Simulation summary

Crystal; Space group; Method; Result
2H-CaGe2; -; r2SCAN meta-GGA; "mean Ca Bader volume 14.8 Å³; mean Ge Bader volume 27.8 Å³"
Tl2MnGeBr6; R-3; r²SCAN+U+rVV10; magnetization M 0.00 μB per atom